DFT results

compound & space group & case & theory & remark & directional harmonic mean hole mass ⟨1/m_h*⟩⁻¹ [m0] \\
\hline
alpha-quartz SiO2 & P3_221 & -1% [11-20] uniaxial strain & DFT-PBEsol & doubtful & 3.284 \\